transition-state theory on r2SCAN+rVV10 predicts that the reaction [C6H6N]* + MoO2Cl2 → Cl* + [C6H6N]MoO2Cl at a full inhibitor layer of aniline (bound by aniline → C6H6N* + H*; 1.7 per nm²) on pristine amorphous HfO₂ (surface cell area 1.19 nm², p = 10 Pa) (remark: not checked against measurements; from a constrained structure, not a true saddle; one patch of a glass that a learned potential made; the true top may be higher; with estimated vibrations) has a lg(A/s⁻¹) for the forward reaction of the adsorbed reactant, T = 400 °C of 13.2.
transition-state theory on r2SCAN+rVV10 gives the reaction [C6H5O3P]H* + MoO2Cl2 → [C6H5O3P]MoO2Cl* + HCl at a full inhibitor layer of phenylphosphonic acid (bound by PhPO3H2 + OH* → PC6H6O3* + H2O; 3.4 per nm²) on amorphous SiO₂ surface with an OH density of 4.1 nm⁻² (surface cell area 1.45 nm², p = 10 Pa) (remark: not checked against measurements; one patch of a glass that a learned potential made; the slab has a lower form; with estimated vibrations) a log10 of the net rate per site in s⁻¹ at 250 °C, ignoring competing reactions of -2.3, a log10 of the net rate per site in s⁻¹ at 400 °C, ignoring competing reactions of -2.0 and a log10 of the net rate per site in s⁻¹ at 550 °C, ignoring competing reactions of -1.7.
rev-vdW-DF2//r2SCAN+rVV10 gives bis(cyclopentadienyl)dimethylhafnium adsorbed on a full inhibitor layer of acetylacetone (enol) (bound by Hacac → C5H7O2* + ½ H2; 2.5 per nm²) on clean Ru(0001) (1.57 nm² surface unit cell) (remark: not checked against measurements) a molecular ΔE_ads (negative for binding) of -0.81 eV.
transition-state theory on optB88-vdW//r2SCAN+rVV10 predicts that the reaction AlHMe2 → C2H6Al* + H* (by C-H scission, on the surface's metal atoms; AlHMe2 = hydridodimethylaluminium) at a full inhibitor layer of butanethiol (bound by BuSH → C4H9S* + ½ H2; 5.6 per nm²), less one molecule per cell, on TiN (100), bare (surface cell area 1.78 nm², p = 10 Pa) (remark: not checked against measurements; from a constrained structure, not a true saddle; the inhibitors move aside, over an unknown barrier; the reference layer relaxed to a lower form; with estimated vibrations) has an Arrhenius activation energy at 250 °C, relative to the adsorbed state of 1.31 eV, a log10 of the rate constant from the adsorbed state in s⁻¹ at 250 °C of 0.6 and a log10 of the probability of reaction per gas-surface collision at 250 °C of -8.5.
r2SCAN+rVV10 predicts that the reaction HfCp(NMe2)3 → C11H22HfN3* + H* (by C-H scission; HfCp(NMe2)3 = (cyclopentadienyl)tris(dimethylamido)hafnium) at a full inhibitor layer of aniline (bound by aniline → C6H6N* + ½ H2; 2.7 per nm²), less one molecule per cell, on clean W(110) (1.48 nm² surface unit cell) (remark: not checked against measurements; an unconfirmed saddle; its electronic state is in doubt) has an E_a from the adsorbed state of 0.13 eV.